{"compound": "Hf4CdZn", "space_group": "Cmmm, orthorhombic", "method": "r2SCAN meta-GGA", "bulk modulus B [GPa]": 113}